Simulation summary

Mo$_2$C (molybdenum hemicarbide) (#60), ζ-Fe$_2$N structure type, a < c < b setting, uniaxial tensile stress along [001] with all other stress components relaxed to zero
functional: DFT (r2SCAN)
remark: past the first instability in r2SCAN
stiffness of the softest long-wavelength acoustic mode at a tensile strain of 15%: 32.4 GPa
stiffness of the softest long-wavelength acoustic mode at a tensile strain of 17.5%: 17.8 GPa

MgF$_2$ (magnesium difluoride) (#136), rutile type, shear system (110)[001], other stress components held at zero
functional: DFT (r2SCAN)
stiffness of the softest long-wavelength acoustic mode at a shear strain of 24.5%: 3.3 GPa

SiC (carborundum) (#186), wurtzite phase, under pure shear stress on the (0001) plane in the [1-100] direction
functional: DFT (r2SCAN)
stiffness of the softest long-wavelength acoustic mode at a shear strain of 28%: 55.6 GPa

BN (boron nitride) (#186), wurtzite-type, stretched along [0001] with transverse and shear stresses relaxed to zero
functional: DFT (r2SCAN)
stiffness of the softest long-wavelength acoustic mode at a tensile strain of 7.5%: 209.8 GPa

Ru (Fm-3m), in hydrostatic tension
functional: DFT (r2SCAN)
remark: run without spin, though a magnetic state lies lower at the highest stress
ρv² of the softest acoustic branch in the long-wave limit (mean linear strain ε = 2%): 108.7 GPa

IrSi (Pnma), MnP-type structure, axes b < a < c, in tension along [010], other stresses relaxed
functional: DFT (r2SCAN)
stiffness of the softest long-wavelength acoustic mode at a tensile strain of 15%: 21.8 GPa

TiSi$_2$ (titanium disilicide) (#70), C54 structure, axes b < a < c, in hydrostatic tension
functional: DFT (r2SCAN)
remark: past the first instability in r2SCAN
ρv² of the softest acoustic branch in the long-wave limit (mean linear strain ε = 9%): -26.3 GPa

GeTe (R3m), polar rhombohedral structure, in compression along [0001], other stresses relaxed
functional: DFT (r2SCAN)
minimum Christoffel stiffness over all directions and polarizations (4% strain in compression): 14.2 GPa
minimum Christoffel stiffness over all directions and polarizations (6% strain in compression): 6.0 GPa